First-principles data

LAK ΔSCF on r2SCAN geometries gives an O atom (bonded to 1 H at 1.00 Å and 3 Al at 1.91 to 2.09 Å; bonded to the added H; 3.5 Å into the amorphous Al2O3 from the electrode's outer plane) at interstitial H (2.5 Å into the amorphous Al2O3 from the electrode's outer plane) in a stack of TiN(001)/amorphous Al2O3/TiN(001) with an excess of 5.2 O atoms nm⁻² (remark: atoms' shifts narrowly missed their lab check; one small model of the interface; the stack has a lower, rebuilt form; the shift's zero is unsure by a few tenths of an eV) an O 1s binding energy shift with respect to the average in defect-free amorphous Al2O3 at 3–5.5 Å from the metal of 1.16 eV.